DFT-r2SCAN predicts that InTi6W (R-3m, no. 166) has a ρλ along the worst axis of 46.7 ×10⁻¹⁶ Ω m². r²SCAN+rVV10 shifted to the HSE06 gap gives C6H12Cl2MnN4O2 (P21/c, no. 14) a direct-transition absorption onset at α = 1 × 10⁴ cm⁻¹ of 5.62 eV, a calculated absorption threshold measured from the band-gap energy of 0.61 eV, a direct-transition absorption onset at α = 10 × 10⁴ cm⁻¹ of 6.57 eV, an absorption coefficient at 589 nm from direct transitions of 0.00 per μm and a photovoltaic efficiency limit of a 0.5 μm film from direct optical transitions of 0.0 %.